Computed values

With RPBE//rev-vdW-DF2, we obtain for CH3CH(CH3)NCH adsorbed on Al/Ni-terminated NiAl(110) (remark: the same calculation in rev-vdW-DF2 missed its lab check) a formation energy (against CH4(g), NH3(g) and H2(g)) of 4.84 eV.
Calculations on interstitial O near the interfaces of the HfO₂/SiO₂ stack on Si(110) (0.7 Å into the amorphous SiO2 from interface 3, the second interface of SiO2 with HfO2, bonded to 1 Hf + 1 O at charge 0, bonded to 3 Hf at charge -2, Fermi level at the VBM of Si, against O2 molecules) with DFT-HSE06 (remark: one site in one model; the defect moves or rebonds away from this site; its depth differs with its charge; not checked against measurements) yield a formation energy (charge -2) of -0.66 eV.
Calculations on Co(iPr-dad) adsorbed on Co/Si-terminated CoSi(100) (iPr-dad: 1,4-diisopropyl-1,4-diazabutadiene) with RPBE//rev-vdW-DF2 (remark: the same calculation in rev-vdW-DF2 missed its lab check) yield a formation energy (against Co(s), CH4(g), NH3(g) and H2(g)) of 9.22 eV.
Calculations on SiBrN(CH₃)₂ adspecies on the Si termination of tetragonal WSi₂(112) with optB88-vdW//rev-vdW-DF2 (remark: the same calculation in rev-vdW-DF2 missed its lab check) yield a formation energy (against CH4(g), NH3(g), SiH4(g), HBr(g) and H2(g)) of -0.62 eV.
With HISS, we obtain for an O vacancy near the interface of monoclinic HfO₂ with its (001) face on amorphous SiO₂ (1.9 Å into the amorphous SiO2 from interface 2, at a site bonded to 2 Si, Fermi level at the VBM of monoclinic HfO2, against O2 molecules) (remark: one site in one model; not checked against measurements) a formation energy (charge +1) of 3.93 eV and a formation energy (charge 0) of 5.52 eV.
Calculations on CH₃O on Mo(110) with rev-vdW-DF2 (remark: this method missed its lab check) yield a formation energy (against CH4(g), H2O(g) and H2(g)) of -0.54 eV.
With r2SCAN+rVV10//rev-vdW-DF2, we obtain for chain-C6 adsorbed on Si-terminated MnP-type RhSi(011) (axes b < a < c) (chain-C6: a chain of bare carbon atoms) (remark: the same calculation in rev-vdW-DF2 missed its lab check) a formation energy (against CH4(g) and H2(g)) of 13.22 eV.
Calculations on interstitial carbon near the 4H-SiC(112̄0)/SiO₂ interface (0.9 Å into the amorphous SiO2 from interface 1, bonded to 1 C + 2 Si at charge +2, bonded to 1 C + 2 Si at charge -2, Fermi level at the VBM of 4H-SiC, against graphite) with DFT-HSE06 (remark: one site in one model; includes a wider rearrangement of the stack; the defect moves or rebonds away from this site; not converged with the cell's size; not checked against measurements) yield a formation energy (charge -2) of 9.51 eV.